## (100)-oriented Cu₂AlBSe₄ surface (I4̄, #82), 13.4 Å film
hybrid DFT (HSE06) results
theoretical E_g^dir: 1.609 eV

## beta-magnesium silicide
hybrid DFT (HSE06) results
theoretical maximum bandgap in the neighbourhood of the Fermi energy: 0.563 eV
theoretical energy of the lowest unoccupied state relative to the highest occupied state: 0.563 eV
observed: band gap 0.77 eV (antifluorite, 0 K, indirect)

## cubic perovskite strontium titanate, Zr_Sr, 1 in 8
BEEF-vdW results
remark: doubtful: the moment doesn't fit the electron count, so bands are partly filled on this k-mesh
total spin magnetic moment of the cell: 0.666 Bohr magnetons
largest local magnetic moment (spin contribution): 0.399 Bohr magnetons

## PdF₄ (palladium tetrafluoride) (Fdd2, #43)
DFT (LDA) results
theoretical maximum bandgap in the neighbourhood of the Fermi energy: 0.805 eV
theoretical energy of the lowest unoccupied state relative to the highest occupied state: 0.805 eV

## Sr3CaO4 (Pm-3m), As substituting for O (next to 2 Ca and 4 Sr), 1 in 16
DFT (r2SCAN) results
a-axis lattice constant: 5.183 angstrom
mean distance between the dopant and its 6 nearest neighbours: 2.824 angstrom
relative change in volume per atom: 6.076 %

## (101̄1)-oriented Rh₂Ni₃ surface (R3̄m, #166), 4.5 Å film
DFT (r2SCAN) results
remark: doubtful
E_vac − E_F: 4.67 eV

## La₂Hf₂O₅Se₂ (I4/mmm, #139)
DFT-PBEsol results
remark: without LO-TO splitting
ω_max(Γ): 849 cm^-1

## AlB2P3 (P3m1), Si substituting for P (site 4 of 6), 1 in 18
vdW-DF-C09 results
remark: doubtful: it includes the strain energy of another functional's geometry
substitution energy: 1.68 eV

## Y₂CuZnAs₂O₂ (P4̄m2, #115), Al_Zn, 1 in 4
DFT (r2SCAN) results
substitution energy: -0.82 eV

## Mg₅STe₂Se₂ (Cm, #8)
hybrid DFT (HSE06) results
density: 3.344 g/cc
average nearest-neighbor distance: 2.576 angstrom
a-axis lattice constant: 22.42 angstrom
unit cell dimension b: 4.304 angstrom
c lattice constant: 6.058 angstrom
lattice parameter β (conventional cell): 105.7 °

## (100)-oriented Zr₂AuAg surface (I4/mmm, #139), 10.6 Å film
r2SCAN+SOC results
E_vac − E_F: 3.75 eV

## Sc₄P₃S (Cmmm, #65)
hybrid DFT (HSE06) results
atomic volume: 18.4 Å³/atom

## CaGe2O5 (P-1), W substituting for Ca, 1 in 4
DFT (r2SCAN) results
remark: doubtful: the result may have an error that comes from the set-up or the analysis
mean distance between the dopant and its 8 nearest neighbours: 2.424 angstrom

## Mn₇Fe (Fm3̄m, #225), vanadium incorporated on the Mn sublattice (next to 12 Mn), 1 in 28
DFT-PBEsol results
remark: doubtful: the result may have an error that comes from the set-up or the analysis
degree of spin polarisation around E_F: 5.84 %
total spin magnetic moment of the cell: 0.934 Bohr magnetons

## Y₂ScIn₂ (P4/mbm, #127)
DFT (LDA) results
theoretical bandgap: 0.00 eV

## SrAuF₄ (I4/mcm, #140), Au_Sr⁰, 24-atom cell
hybrid DFT (HSE06) results
electronic DOS in a window of about ±0.4 eV centered on the Fermi energy: 0.418 states/eV per atom

## HfSnPtS₆ (P312, #149), two-dimensional crystal, 4 layers
r2SCAN+rVV10+SOC results
EA: 5.09 eV

## (100)-oriented Ru₂CuAl₆ surface (C2/m, #12), 8.4 Å film
DFT (r2SCAN) results
E_vac − E_F: 3.87 eV

## Sc₄Al₃N₇ (C2/m, #12), V_Al⁰ (site 1 of 2), 42-atom cell
hybrid DFT (HSE06) results
remark: doubtful: the moment doesn't fit the electron count, so bands are partly filled on this k-mesh
theoretical maximum bandgap in the neighbourhood of the Fermi energy: 1.516 eV
theoretical energy of the lowest unoccupied state relative to the highest occupied state: 0.000 eV
total spin magnetic moment of the cell: 2.008 Bohr magnetons
largest local magnetic moment (spin contribution): 0.236 Bohr magnetons

## In₂Ga₃Al₂Sb₇ (Imm2, #44)
hybrid DFT (HSE06) results
theoretical maximum bandgap in the neighbourhood of the Fermi energy: 0.816 eV
theoretical energy of the lowest unoccupied state relative to the highest occupied state: 0.816 eV

## K₂CoSnO₄ (I4̄, #82)
PBEsol+DMFT results
largest persistent d-electron local moment in the paramagnet: 2.853 Bohr magnetons
maximum short-time (τ = 0) d-shell moment: 2.884 Bohr magnetons

## AuAsO₄ (C2/c, #15)
DFT (r2SCAN) results
density: 6.062 g/cc
average nearest-neighbor distance: 1.757 angstrom
a-axis lattice constant: 8.068 angstrom
unit cell dimension b: 5.833 angstrom
c lattice constant: 7.865 angstrom
lattice parameter β (conventional cell): 96.15 °

## Ca₂MnBr₆ (C2/m, #12), two-dimensional crystal, 2 layers
optPBE-vdW results
IP: 6.44 eV

## (010)-oriented InGaAsSb surface (Cm, #8), 6.5 Å film
DFT (r2SCAN) results
IP: 5.01 eV